First-principles data

[r²SCAN] WVTe4, 2D sheet, fixed WMoTe4 cell: DOS near EF (about ±0.2 eV) = 0.239 states/eV per atom, spin polarization near the Fermi level = -66.10 %, highest spin moment of any atom = 1.220 μB
[GGA-PBEsol] CuPt (space group P-6m2, No. 187), fixed NiPt cell (remark: doubtful): DOS near EF (about ±0.2 eV) = 0.414 states/eV per atom